When triclinic Ca2Mo3O8 (P-1) is calculated with derived from Berry phases for the Born charges (r2SCAN+U), the largest principal Born effective charge of Mo is 6.75 e.